{"formula": "Rb7Fe2F11", "sg": "I4/mmm, tetragonal", "xc": "r2SCAN+U", "formation enthalpy [eV atom⁻¹]": -2.8}
{"formula": "Mn3O2F2", "sg": "I41md, tetragonal", "xc": "r2SCAN+U", "mean atomic volume [Å3/atom]": 13}
{"formula": "Tl6SnI10", "sg": "R3, rhombohedral", "xc": "DD-r2SCANH with spin-orbit coupling", "calculated bandgap [eV]": 2.1}
{"formula": "CaBe2Sb2", "sg": "P-3m1, trigonal", "xc": "HSE06", "calculated minimum vertical gap between the valence and conduction bands [eV]": 1.62}